DFT results

## vacancy-compensated Sc-doped Pca2₁ ZrO2, Sc on 18.8% of cation sites and vacancies on 4.69% of O sites, fully relaxed Zr26Sc6O61 supercell, one special quasi-random structure
r2SCAN meta-GGA results
remark: a more distorted form of the stress-free polar phase is lower
orientationally averaged static dielectric constant, clamped cell: 28.7
long-axis (a) static dielectric constant, strain-clamped: 22.2
ε22(0), electronic plus ionic, at fixed strain: 27.7
ε33^S (static, polar axis c): 36.3

## Ce-doped tetragonal Hf0.5Zr0.5O2 (P42/nmc) with 3.12% of the cation sites substituted, fully relaxed Zr16Hf15CeO64 supercell, one special quasi-random structure
DFT-LDA results
remark: the same calculation in r2SCAN+rVV10 missed its lab check; functionals disagree widely
orientationally averaged static dielectric constant, clamped cell: 45.1
smallest principal value of εr^S (static): 20.0
middle principal static relative permittivity at fixed strain: 56.2
highest principal component of the static clamped-strain permittivity: 59.2

## neodymium-doped tetragonal ZrO2 (space group P42/nmc) with Nd on 18.8% of its cation sites and compensating vacancies on 4.69% of its O sites, fully relaxed Zr26Nd6O61 supercell, one special quasi-random structure
r2SCAN meta-GGA results
remark: the same calculation in r2SCAN+rVV10 missed its lab check; the tetragonal cell is distorted, and is tetragonal only on average; nearer to cubic than to tetragonal
orientationally averaged static dielectric constant, clamped cell: 33.6
smallest principal value of εr^S (static): 28.8
middle principal static relative permittivity at fixed strain: 32.7
highest principal component of the static clamped-strain permittivity: 39.2

## Pca2₁ HfO2 with 6.25% Si on the cation sites, (111)-oriented film at -1% biaxial strain, single Hf30Si2O64 special quasirandom structure
r2SCAN meta-GGA results
remark: not checked against measurements; the polar phase is strongly distorted
orientationally averaged static dielectric constant, clamped cell: 23.8
static relative permittivity εr along the film normal at constant strain: 23.5
average high-frequency dielectric constant ε∞: 4.60
long-axis (a) static dielectric constant, strain-clamped: 18.4
ε22(0), electronic plus ionic, at fixed strain: 26.1
ε33^S (static, polar axis c): 26.8

## Si-doped anatase TiO2 (1 Si replacing Ti per 8 f.u.), (101) film at +2% biaxial strain, space group Cm, the ideal anatase cell's axes, single domain at 0 K and fixed strain
DFT-LDA results
remark: the same calculation in r2SCAN+rVV10 missed its lab check
average static dielectric constant: 39.2
static out-of-plane permittivity: 32.3
static relative permittivity along the a axis: 35.0
static relative permittivity along the b axis: 58.1
static relative permittivity along the c axis: 24.5

## tetragonal (P42/nmc) ZrO2 with Ge on 6.25% of the cation sites, clamped to the polar phase's (001) plane at -1% biaxial strain, in its own lowest orientation, one quasi-random Zr30Ge2O64 cell
r2SCAN meta-GGA results
remark: the same calculation in r2SCAN+rVV10 missed its lab check
orientationally averaged static dielectric constant, clamped cell: 40.8
out-of-plane static dielectric constant (constant strain, c axis in plane): 53.1
smallest principal value of εr^S (static): 18.4
middle principal static relative permittivity at fixed strain: 50.5
highest principal component of the static clamped-strain permittivity: 53.6

## Sr- and Mo-codoped o-ZrO2 (Pca2₁), Sr at 6.25% and Mo at 6.25% of the cation sublattice, fully relaxed Zr28Sr2Mo2O64 supercell, one special quasi-random structure
DFT (PBEsol) results
remark: functionals disagree widely
orientationally averaged static dielectric constant, clamped cell: 31.7
long-axis (a) static dielectric constant, strain-clamped: 24.6
ε22(0), electronic plus ionic, at fixed strain: 34.2
ε33^S (static, polar axis c): 36.3

## rutile TiO2 supercell (8 formula units) containing 1 oxygen vacancy and 2 Al substituting for Ti, lowest-energy arrangement considered, 0% biaxial epitaxial strain, (110) film, space group Cm, ideal rutile axes ordered a ≤ b, single-domain state at 0 K with strain held fixed
DFT-LDA results
remark: the same calculation in r2SCAN+rVV10 missed its lab check; undoped rutile TiO2 comes out much too soft
average static dielectric constant: 43.2
static out-of-plane permittivity: 34.8
static relative permittivity along the a axis: 31.3
static relative permittivity along the b axis: 31.3
static relative permittivity along the c axis: 67.0

## ZrO2:Y,Ge (P21/c monoclinic), Y on 12.5% and Ge on 6.25% of cation sites, compensating vacancies on 3.12% of O sites, fully relaxed Zr26Y4Ge2O62 supercell, one special quasi-random structure
HSE06 hybrid DFT results
orientationally averaged static dielectric constant, clamped cell: 18.6
smallest principal value of εr^S (static): 16.4
middle principal static relative permittivity at fixed strain: 19.1
highest principal component of the static clamped-strain permittivity: 20.5

## polar orthorhombic (Pca21) HfO2 with Ga on 12.5% of the cation sites and Nb on 12.5% of the cation sites, stress-free, one quasi-random Hf24Ga4Nb4O64 cell
DFT (PBEsol) results
orientationally averaged static dielectric constant, clamped cell: 26.2
long-axis (a) static dielectric constant, strain-clamped: 21.1
ε22(0), electronic plus ionic, at fixed strain: 29.5
ε33^S (static, polar axis c): 28.1

## rutile TiO2 with 1 Si for Ti in 8 formula units, (101) film clamped to the lattice of IrO2, space group P-1, the ideal rutile cell's axes, single domain at 0 K and fixed strain
DFT-LDA results
remark: the same calculation in r2SCAN+rVV10 missed its lab check; undoped rutile TiO2 comes out much too soft
average static dielectric constant: 98.0
static out-of-plane permittivity: 114
static relative permittivity along the a axis: 90.0
static relative permittivity along the b axis: 75.6
static relative permittivity along the c axis: 128

## tetragonal (P42/nmc) ZrO2 co-doped with Y on 12.5% and Ti on 6.25% of the cation sites, with compensating vacancies on 3.12% of the O sites, fully relaxed Zr26Y4Ti2O62 supercell, one special quasi-random structure
r2SCAN+rVV10 results
remark: this method missed its lab check; the tetragonal cell is distorted, and is tetragonal only on average; the cell is held, and may deform if free
orientationally averaged static dielectric constant, clamped cell: 33.0
smallest principal value of εr^S (static): 26.3
middle principal static relative permittivity at fixed strain: 36.0
highest principal component of the static clamped-strain permittivity: 36.8

## Pca2₁ Hf0.5Zr0.5O2 with 12.5% Sn on the cation sites, fully relaxed Hf14Zr14Sn4O64 supercell, one special quasi-random structure
HSE06 hybrid DFT results
orientationally averaged static dielectric constant, clamped cell: 23.0
long-axis (a) static dielectric constant, strain-clamped: 18.5
ε22(0), electronic plus ionic, at fixed strain: 24.3
ε33^S (static, polar axis c): 26.2

## Si-doped tetragonal Hf0.5Zr0.5O2 (P42/nmc) with 6.25% of the cation sites substituted, fully relaxed Hf15Zr15Si2O64 supercell, one special quasi-random structure
HSE06 hybrid DFT results
remark: the same calculation in r2SCAN+rVV10 missed its lab check; the tetragonal cell is distorted, and is tetragonal only on average; the cell is held, and may deform if free; functionals disagree widely
orientationally averaged static dielectric constant, clamped cell: 60.8
smallest principal value of εr^S (static): 20.1
middle principal static relative permittivity at fixed strain: 43.0
highest principal component of the static clamped-strain permittivity: 119.5

## perovskite-phase SrTiO3 with 2 indium substituted for titanium and 1 oxygen vacancy for every 4 formula units, lowest-energy config. found, zero-stress cell, s.g. Cm, pc axes a ≤ b ≤ c, monodomain, const. strain, 0 K
DFT-LDA results
remark: the same calculation in r2SCAN+rVV10 missed its lab check; a very soft mode makes the permittivity uncertain along one axis; omits the quantum motion that keeps real SrTiO3 non-polar
average static dielectric constant: 24.3
static relative permittivity along the a axis: 30.3
static relative permittivity along the b axis: 17.6
static relative permittivity along the c axis: 25.0

## TiO2 in the rutile structure with In on 2 of the Ti sites and F on 2 of the O sites in 8 formula units, lowest arrangement found, stress-free, space group Amm2, the ideal rutile cell's axes a ≤ b, single domain at 0 K and fixed strain
DFT (PBEsol) results
remark: the same calculation in r2SCAN+rVV10 missed its lab check; undoped rutile TiO2 comes out much too soft
average static dielectric constant: 55.6
static relative permittivity along the a axis: 63.0
static relative permittivity along the b axis: 63.0
static relative permittivity along the c axis: 40.8

## vacancy-compensated Ba-doped Pca2₁ Hf0.5Zr0.5O2, Ba on 6.25% of cation sites and vacancies on 3.12% of O sites, (111)-oriented film at -2% biaxial strain, single Hf15Zr15Ba2O62 special quasirandom structure
r2SCAN meta-GGA results
remark: not checked against measurements
orientationally averaged static dielectric constant, clamped cell: 24.2
static relative permittivity εr along the film normal at constant strain: 27.0
average high-frequency dielectric constant ε∞: 4.81
long-axis (a) static dielectric constant, strain-clamped: 20.8
ε22(0), electronic plus ionic, at fixed strain: 23.0
ε33^S (static, polar axis c): 28.8

## monoclinic HfO2 (P21/c) alloyed with La and Ta at 12.5% and 12.5% of the metal sites, respectively, fully relaxed Hf24La4Ta4O64 supercell, one special quasi-random structure
HSE06 hybrid DFT results
orientationally averaged static dielectric constant, clamped cell: 20.6
smallest principal value of εr^S (static): 16.6
middle principal static relative permittivity at fixed strain: 20.9
highest principal component of the static clamped-strain permittivity: 24.4

## monoclinic (P21/c) HfO2 with Y on 6.25% of the cation sites and Ta on 6.25% of the cation sites, clamped to the polar phase's (001) plane at 0% biaxial strain, in its own lowest orientation, one quasi-random Hf28Y2Ta2O64 cell
DFT (PBEsol) results
remark: not checked against measurements
orientationally averaged static dielectric constant, clamped cell: 18.8
static κ normal to the film at fixed strain, long axis out-of-plane, 2-fold axis in-plane: 15.6
average high-frequency dielectric constant ε∞: 5.01
smallest principal value of εr^S (static): 15.3
middle principal static relative permittivity at fixed strain: 20.1
highest principal component of the static clamped-strain permittivity: 21.0

## gadolinium-doped tetragonal HfO2 (space group P42/nmc) with Gd on 12.5% of its cation sites and compensating vacancies on 3.12% of its O sites, in-plane cell vectors of the polar phase's (111) plane scaled by +2% biaxial strain, own orientation of lowest energy, one special quasi-random Hf28Gd4O62 cell
r2SCAN meta-GGA results
remark: the same calculation in r2SCAN+rVV10 missed its lab check; the tetragonal cell is distorted, and is tetragonal only on average
orientationally averaged static dielectric constant, clamped cell: 33.6
clamped static out-of-plane κ for a fourfold axis about 55° to the film normal: 25.8
smallest principal value of εr^S (static): 25.4
middle principal static relative permittivity at fixed strain: 32.8
highest principal component of the static clamped-strain permittivity: 42.6

## polar orthorhombic (Pca21) HfO2, (001) film, biaxial in-plane strain of -3%
r2SCAN+rVV10 results
remark: not checked against measurements
orientationally averaged static dielectric constant, clamped cell: 19.1
static relative permittivity εr along the film normal at constant strain: 20.3
average high-frequency dielectric constant ε∞: 4.76
long-axis (a) static dielectric constant, strain-clamped: 17.0
ε22(0), electronic plus ionic, at fixed strain: 19.9
ε33^S (static, polar axis c): 20.3

## polar orthorhombic (Pca21) HfO2 with Ti on 6.25% of the cation sites, (001) film at +2% biaxial strain, one quasi-random Hf30Ti2O64 cell
DFT-LDA results
remark: not checked against measurements
orientationally averaged static dielectric constant, clamped cell: 25.7
static relative permittivity εr along the film normal at constant strain: 25.5
average high-frequency dielectric constant ε∞: 5.30
long-axis (a) static dielectric constant, strain-clamped: 22.1
ε22(0), electronic plus ionic, at fixed strain: 29.6
ε33^S (static, polar axis c): 25.5

## tetragonal P42/nmc HfO2 co-doped with V on 3.12% of cation sites and N on 1.56% of anion sites, fully relaxed Hf31VO63N supercell, one special quasi-random structure
HSE06 hybrid DFT results
remark: the same calculation in r2SCAN+rVV10 missed its lab check; the tetragonal cell is distorted, and is tetragonal only on average
orientationally averaged static dielectric constant, clamped cell: 27.2
smallest principal value of εr^S (static): 17.9
middle principal static relative permittivity at fixed strain: 29.8
highest principal component of the static clamped-strain permittivity: 34.0

## tetragonal (P42/nmc) ZrO2 with uncompensated vacancies on 1.56% of the O sites, clamped to the polar phase's (001) plane at 0% biaxial strain, in its own lowest orientation, Zr32O63 cell
r2SCAN meta-GGA results
remark: the same calculation in r2SCAN+rVV10 missed its lab check
orientationally averaged static dielectric constant, clamped cell: 59.0
out-of-plane static dielectric constant (constant strain, c axis in plane): 80.3
smallest principal value of εr^S (static): 17.9
middle principal static relative permittivity at fixed strain: 77.7
highest principal component of the static clamped-strain permittivity: 81.4